Calculated properties

gaseous HfCl(NEt2) (name: chloro(diethylamido)hafnium) was studied in ωB97M-V//ωB97X-D3(BJ) (remark: not checked against measurements; the spin-orbit correction may lower a closed shell slightly too much), where its adiabatic electron affinity equals 0.50 eV.
Within transition-state theory on rev-vdW-DF2//r²SCAN+rVV10, the reaction AcOH → C2H3O2* + H* (by C-H scission; AcOH = acetic acid) on clean (0001) surface of cobalt (0.84 nm² slab cell, gas phase at 10 Pa) (remark: this method missed its lab check on sticking probabilities; assumes that the H is carried off; with estimated vibrations) is found to have a log10 of the net rate per site in s⁻¹, ignoring competing reactions (150 °C) of -0.1, a log10 of the net rate per site in s⁻¹, ignoring competing reactions (250 °C) of -0.1, a log10 of the net rate per site in s⁻¹, ignoring competing reactions (350 °C) of 0.0 and a log10 of the net rate per site in s⁻¹, ignoring competing reactions (450 °C) of 0.1.
RuAl (CsCl prototype), Σ5 (210)[001] symmetric tilt grain boundary, interstitial C (most favorable segregation site, 1 solute per 1.19 nm²) was studied in DFT (r2SCAN), where its shortest C-Ru distance from the solute equals 1.90 Å, its shortest C-Al distance from the solute equals 2.30 Å, its Bader charge of the C solute equals -1.16 e and its Voronoi volume of the C solute equals 9.1 Å³.
Within harmonic transition-state theory on RPBE//rev-vdW-DF2, transfer of the CH3C(CH)C(CH2)CH3 ligand from adsorbed Ru(CH3C(CH)C(CH2)CH3) to the Ru(10-15) surface, giving Ru* and CH3C(CH)C(CH2)CH3* (remark: no saddle was found on the path) is found to have a log10 of the forward rate constant in s⁻¹ (200 °C) of 6.4, a log10 of the forward rate constant in s⁻¹ (300 °C) of 7.7, a log10 of the forward rate constant in s⁻¹ (400 °C) of 8.7 and a log10 of the backward rate constant in s⁻¹ (300 °C, per site at unit coverages) of 10.0.
Within TASK on r²SCAN+rVV10 geometries, 2H-WS2 (P63/mmc) with Ta on 3.12% of the W sites (5.7×10²⁰ cm⁻³) (bulk layered crystal, periodic array of neutral dopants, at the undoped r2SCAN+rVV10 lattice, no spin-orbit coupling) (remark: not checked against measurements) is found to have a calculated band gap of the undoped host of 1.374 eV.
Within ωB97M(2)//PBE0-D3(BJ), the gas-phase reaction Zr(MeCp)2Me(OMe) + H2O → Zr(MeCp)2Me(OH) + MeOH (remark: not checked against measurements) is found to have a reaction enthalpy at 298 K of 12.5 kJ/mol.
Within DFT (r2SCAN), Cr migration by the interstitial mechanism in HfZrO4 (Pc) (an ordered alloy, path: the lowest for long-range travel along one line, charge 0) (remark: a change of spin could lower the barrier; a rival form or path lies close; the supercell may bias an open shell's anisotropy; not checked against measurements) is found to have a slope of the migration barrier with tensile biaxial strain in the (001) plane of -190 meV/% and a slope of the migration barrier with tensile strain under uniaxial stress along [100] of -110 meV/%.
the first transition state in the aqueous cleavage of the Si-Cl bond of SiCl2(OH)-Cl by acid hydrolysis with H3O⁺ (3 further explicit waters, etchant at 1 mol/L, associative path; at this point: Si-O forms) was studied in B3LYP-D4/C-PCM, where its Si-Cl distance (bond to the leaving group) equals 2.119 Å, its magnitude of the imaginary frequency equals 155 cm-1, its Si-O distance (forming bond) equals 2.268 Å and its angle between the forming bond and the bond to the leaving group equals 175 degrees.
C on Si's site in α-quartz SiO2 (P3221) (charge +1, spin 1/2, about C1 symmetry, nucleus: Si with 4 O at 1.60 to 1.66 Å, 1.66 Å from the atom with the most spin) was studied in r²SCAN on HSE06 geometries (remark: the isotropic part lacks core polarization), where its isotropic ²⁹Si hyperfine coupling a equals 40.8 MHz and its axial ²⁹Si hyperfine coupling b (A∥ = a + 2b) equals -0.77 MHz.
An In atom (bonded to 5 O and 1 H; to 6 O without the defect; 2.08 Å from the defect) at an O vacancy holding one H (charge -1; as H on metal; the missing O was bonded to 1 In and 2 Ga; nearest metals Ga at 1.9 Å, Ga at 2.1 Å, In at 2.2 Å, In at 3.5 Å and Ga at 3.7 Å) in indium gallium oxide (amorphous, 1 In per 1 Ga) was studied in LAK on r²SCAN geometries (remark: such values missed their lab check, which had only other elements; a learned potential made the glass; metals trap two of the electrons, and in HSE06 such forms are almost never as stable as charge +1), where its quadrupole coupling C_Q of ¹¹⁵In equals 292 MHz.
Within RPBE, a Ga dangling bond (backed by two As and one O) near the interface of Al2O3 on Ga-terminated GaAs(001) (0.5 Å into the GaAs from interface 2, the lower cation-terminated (001) face of GaAs against Al2O3, total charge 0, reaction: among the atoms of Ga• + HCl, a step that breaks Ga-As, O-Al, O-Al and O-H and forms Ga-H, Al-O and O-Al) (remark: one path at one site in one model; an end point may not be fully relaxed; may include a change elsewhere in the stack; the path dips below its end; not checked against measurements) is found to have an energy of the final state relative to the neutral dangling bond alone and HCl in the gas of 1.09 eV.
Within RPBE, an isolated cobalt adatom on TiN(111) with NH groups filling all nitrogen sites of the next growth layer (no chemical reaction with the support) (remark: the same calculation in r2SCAN+rVV10 missed its lab check; an idealized termination) is found to have a binding energy against the free atom (positive if bound) of 2.39 eV.
Within HSE06 ΔSCF on r²SCAN geometries, an In atom (neighbours O at 2.04, 2.07, 2.07 and 2.12 Å; nearest metal Zn at 3.23 Å; 2.21 Å from the defect) at an O vacancy (charge +2; the missing O was bonded to 3 In and 1 Zn; nearest metals In at 2.2 Å, In at 2.6 Å, Zn at 2.7 Å, In at 2.7 Å and In at 3.3 Å) in amorphous 2:1:1 indium-gallium-zinc oxide (remark: not checked against measurements; a learned potential made the glass; includes a lasting rearrangement of the glass; without the cell's charged background, about 0.2 eV higher per unit of positive charge) is found to have a core-level In 3d binding-energy shift (relative to its element's mean in the defect-free film) of 0.57 eV.
Within binary-encounter-Bethe (BEB) theory on Hartree-Fock orbitals with an ωB97M-V threshold, gaseous PtO3 (name: platinum trioxide) (remark: not checked against measurements; its ionization threshold is unsure; Hartree-Fock's electronic state may differ from DFT's) is found to have a total electron-impact ionization cross section at 12 eV of 0.0318 Å², a total electron-impact ionization cross section at 15 eV of 0.373 Å², a total electron-impact ionization cross section at 20 eV of 1.55 Å², a total electron-impact ionization cross section at 30 eV of 4.03 Å², a total electron-impact ionization cross section at 50 eV of 6.57 Å² and a total electron-impact ionization cross section at 70 eV of 7.53 Å².
Within DFT (r2SCAN), Pd (Fm-3m) (in shear on (111) along [1-10], other stresses relaxed) (remark: a lower, probably false magnetic state was set aside) is found to have a shortest Pd-Pd distance (among the unstrained crystal's neighbours, at the highest stress) of 2.69 Å and a longest Pd-Pd distance (among the unstrained crystal's neighbours, at the highest stress) of 3.01 Å.
O-deficient orthorhombic Pca2_1 HfO2 with uncompensated vacancies on 4.69% of the O sites (no applied stress or strain, modeled with a Hf32O61 cell) was studied in r²SCAN+rVV10, where its volume per cation site equals 32.87 Å³ and its mean polar displacement of the anions from their fluorite sites equals 0.310 Å.